DFT results

We ran HISS on N on Al's site in wurtzite AlN (space group P63mc) (net spin 1 μB at charge -3 and 0 μB at charge -4, in a metastable form at charge -3) (remark: an unsure charge correction) and found that its mass-weighted atomic displacement between the relaxed -3 and -4 charge states is 5.01 amu^½ Å and its max. atomic displacement, -3/-4 is 0.85 Å.
We ran HISS on substitutional Ni on the Si site (Ni(Si)) in zinc-blende SiC (net spin 2 μB at charge 0 and 3 μB at charge -1) and found that its mass-weighted atomic displacement between the relaxed 0 and -1 charge states is 0.67 amu^½ Å and its max. atomic displacement, 0/-1 is 0.05 Å.